| Formula | Space group | System | Method | Remark | Maximum zone-center phonon frequency (no LO-TO splitting) [cm^-1] |
|---|---|---|---|---|---|
| NaCl-type LaP | - | - | GGA-PBE | without LO-TO splitting | 155 |
| tetragonal As2 S2 Te1 | I4_1md, tetragonal | - | MACE-MPA-0 (machine-learned potential) | without LO-TO splitting | 316 |
| orthorhombic Ge1 Si11 | Pmm2, orthorhombic | under uniaxial strain of +2% in the [010] direction | GGA-PBEsol | without LO-TO splitting | 502 |
| cubic C1 Rh3 Y1 | Pm-3m, cubic | under uniaxial strain of +3% in the [111] direction | DFT-LDA | without LO-TO splitting | 419 |